DFT results

Q: What does RPBE//rev-vdW-DF2 give for the H-transfer step from adsorbed BHCl2 to the W(110) surface, BHCl2* → BCl2* + H* (remark: not checked against measurements)?
A: The ΔE_rxn (species adsorbed separately) is 0.12 eV.